1. near-interface S vacancy complexed with 2 H atoms at a-HfO2/monolayer MoS2, z = 1.5 Å into the MoS2 monolayer, with z = 0 at interface 1: HSE06+D3(BJ) (remark: one site in one model; its depth differs with its charge; this method missed its lab check) isotropic 95Mo hyperfine parameter at the most spin-polarized atom in charge state -1 59.9 MHz
2. Mo on Si's site near the interface of amorphous SiO2 on monolayer MoS2, 3.1 Å into the amorphous SiO2 from interface 2, at a site bonded to 4 O: HSE06+D3(BJ) (remark: one site in one model; this method missed its lab check) isotropic 95Mo hyperfine parameter at the most spin-polarized atom in charge state +1 95.3 MHz